Computed values

We ran HSE06 on Li4GaF7 (F-43m, No. 216) and found that its calculated band gap E_g is 8.8 eV.